Simulation summary

Q: What does r2SCAN+rVV10 give for wurtzite AlN with In on 8.33% of the cation sites, with the dopants filling adjacent basal planes in turn (stress-free, Al44In4N48 cell) (remark: this method missed its lab check)?
A: The electromechanical coupling kt² is 6.1 %.

Q: What does DD-r2SCAN give for a vacancy of O next to interstitial H in wurtzite ZnO (P63mc) (net spin 0 μB at charge +3 and 1 μB at charge +2, in a metastable form at charge +3) (remark: one charge is never the lowest (negative U); the pair isn't bound at some charges; one vibration describes it poorly; such values missed their lab check)?
A: The Huang Rhys factor (charge +3, from the geometry of charge +2) is 83, the effective phonon energy (charge +3, along the +3/+2 configuration coordinate) is 13 meV and the effective phonon energy (charge +2, along the +3/+2 configuration coordinate) is 16 meV.

Q: What does r2SCAN-D4 on a saddle from the learned potential OrbMol-v2 give for the gas-phase reaction RuO4 + Si(NH2)(OSiH3)3 → RuO3(OSi(OSiH3)3)(NH2) (second reactant: a molecular model of an amino group on oxide; surface modeled: silicon oxynitride) (remark: not checked against measurements; DFT didn't confirm this saddle)?
A: The transition-state electronic energy relative to the separated reactants (singlet path, step 1 of 2) is 4.8 kJ/mol.

Task: estimate the r2SCAN + T-matrix and Boltzmann transport result for a vacancy on the O sublattice of rhombohedral Ga1 In1 O4 Zn1 (#160) (orientationally averaged, ordered configuration, Ga1Zn3-coordinated O site, defect charge +2, scattering by free carriers not included) (remark: this method missed its lab check on dopants that give free carriers; the defect's scattering is probably a little low; the real, disordered material conducts heat much less well; a lower structure may have been missed; this charge state may not be the stable one).
Answer: threshold defect concentration (lowering the lattice thermal conductivity at 300 K by 10%) 2.3e+19 cm⁻³ and threshold defect concentration (lowering the lattice thermal conductivity at 300 K by 50%) 5.1e+20 cm⁻³

Task: estimate the LDA on r2SCAN+rVV10 geometries result for a shorted capacitor of polar (Pca21) Hf0.5Zr0.5O2 (111) between Ru(0001) electrodes (6 cation planes thick, ordered alloy, hcp Ru strained to fit the film, abrupt single-domain model, polarization counted from cubic fluorite, with Al in place of all the outermost cations and 1/2 O removed for each outermost cation at its top interface) (remark: not checked against measurements).
Answer: difference between the polarities in the two interfaces' mean electron barrier (polarized up minus down) -0.14 eV and energy difference between the polarities (polarized up minus down) -0.24 J/m²

Task: estimate the HSE06 result for As on Si's site next to P on Si's site in α-quartz SiO2 (P3221) (charge +1, spin 1/2, about C1 symmetry, nucleus: Si with 4 O at 1.60 to 1.64 Å, 3.19 Å from the atom with the most spin) (remark: this charge is never the stable one; the isotropic part lacks core polarization).
Answer: principal ²⁹Si hyperfine value (smallest in size) -22.7 MHz, principal ²⁹Si hyperfine value (middle in size) -22.8 MHz and principal ²⁹Si hyperfine value (largest in size) -28.4 MHz

Q: What does scalar-relativistic ωB97M-V give for a pair of neutral Ge and Pb atoms in vacuum (lowest state found, head-on (180° c.m. scattering), c.m. energies) (remark: not checked against measurements)?
A: The distance of closest approach (at 300 eV) is 0.935 Å, the distance of closest approach (at 1000 eV) is 0.692 Å and the distance of closest approach (at 3000 eV) is 0.508 Å.

Task: estimate the B3LYP-D4/C-PCM result for Si–O bond cleavage in Si(OH)2F-OSi(OH)3 (a cluster model of SiO2) by OH⁻ in aqueous solution (2 additional explicit H₂O, etchant at 1 mol L⁻¹, associative reaction path) (remark: this method missed its lab check).
Answer: Gibbs energy rise at 25 °C (between the two points that set ωB97M-V's barrier) 36.1 kJ/mol